formula  space group  case  method  remark  result
ZrHfO₄  #7  Al_Zr-Hᵢ pair, total magnetic moment 0 μB for q = 0 and 1 μB for q = -1  HISS  one charge is never the lowest (negative U); the host also self-traps holes; such values missed their lab check  vertical emission energy for recombination of a valence band hole with the defect in charge state -1 4.94 eV
4H-SiC  #186  C_Si-Vac_Si pair, hexagonal and quasi-cubic Si sites, net spin 2 μB at charge 0 and 3 μB at charge -1, metastable configuration at charge 0  DFT-HSE06  may be a broken-symmetry spin state; the spin is unsure; such energies were too low in their lab check  vertical photoluminescence energy for electron capture at charge 0 1.60 eV; vertical absorption energy for exciting an electron from the defect at charge -1 to the conduction band 2.07 eV; vertical emission energy for recombination of a valence band hole with the defect in charge state -1 1.07 eV; E_abs for hole photoemission to the valence band from q = 0 (vertical) 1.54 eV